Crystal; Symmetry; Method; Refractive index at long wavelengths; Electronic permittivity; Refractive index at 589 nm; Birefringence at long wavelengths; Birefringence at 589 nm; Onset of direct absorption at 1 per μm [eV]
monoclinic MoYCa2O6; P21/c, monoclinic; r2SCAN+U shifted to the HSE06 gap; 2.16; 4.66; 2.12; 0.077; 0.115; 1.85